crystal, symmetry, system, measured, functional, remark, heat of formation [eV atom⁻¹]
intermetallic Au6Sn2Bi, "C2/c, No. 15", -, -, r²SCAN, -, 0.00
MgAgPdAl2, P-1, -, -, AM05, doubtful: it includes the strain energy of another functional's geometry, -0.35
intermetallic Sc4PdGa3, "P4/mmm, No. 123", -, -, r2SCAN+SOC, doubtful: it includes the strain energy of another functional's geometry, -0.73
intermetallic HfZrPd12In2, "I4/mmm, No. 139", -, -, HSE, -, -0.87
cobalt rhodium arsenide (CoRhAs2), "P2_1/m, No. 11", -, -, WC, doubtful: it includes the strain energy of another functional's geometry, -0.40
Ca4SO3Cl4, "C2, No. 5", -, -, SevenNet-0 (machine-learned potential), doubtful: it includes the strain energy of another functional's geometry, -2.11
potassium thallium chloride (KTlCl4), "I4_1/a, No. 88", -, -, HSE, -, -1.23
Ba2SnSiGe2, "Pc, No. 7", -, -, vdW-DF2, doubtful: it includes the strain energy of another functional's geometry, -0.43
platinum aluminum germanide (Pt7AlGe2), "I4/mmm, No. 139", -, -, r²SCAN, -, -0.53
CaInGaF6, P312, -, -, GGA-PBEsol, -, -2.82
magnesium manganese chloride (Mg2MnCl6), "C2/m, No. 12", "two-dimensional crystal, 1-layer", -, rVV10, -, -1.75
Li4Ba2SrCaBi4, "C2/m, No. 12", -, -, r²SCAN, -, -1.01
intermetallic NbV4W5, "P4/mmm, No. 123", -, -, SevenNet-0 (machine-learned potential), -, -0.20
Cs4AsP5, Cm, -, -, r²SCAN, -, -0.60
Sc3SiTe2, "C2/m, No. 12", -, -, HSE, doubtful: it includes the strain energy of another functional's geometry, -1.21
Ta2CN, "P-6m2, No. 187", -, -, r²SCAN, -, -0.83
foordite Nb2SnO6, -, -, -, r2SCAN+D3(BJ), -, -2.60
ordered Ba0.5Ca0.5, "P4/nmm, No. 129", -, -, HSE, doubtful: it includes the strain energy of another functional's geometry, 0.01
lead titanium oxide (PbTiO3), "P2_1/m, No. 11", -, "PbTiO3 (macedonite, P4mm): formation enthalpy = -1198.7 kJ/mol (298.15 K)", r²SCAN, doubtful: it includes the strain energy of another functional's geometry, -2.46
ordered WGe0.75Si1.25, "Amm2, No. 38", -, -, MS2, doubtful: it includes the strain energy of another functional's geometry, -0.12
FeAuSb4, P21/c, -, -, DFT-LDA, doubtful: it includes the strain energy of another functional's geometry, -0.11
Rb4K4Ag4As3P, Cm, -, -, HSE, -, -0.41
intermetallic AuCu3Al2, "I4_1/amd, No. 141", -, -, BLYP, doubtful: it includes the strain energy of another functional's geometry, -0.18
Ba4As2S, "Fd-3m, No. 227", -, -, r2SCAN+D3(BJ), doubtful: it includes the strain energy of another functional's geometry, -1.54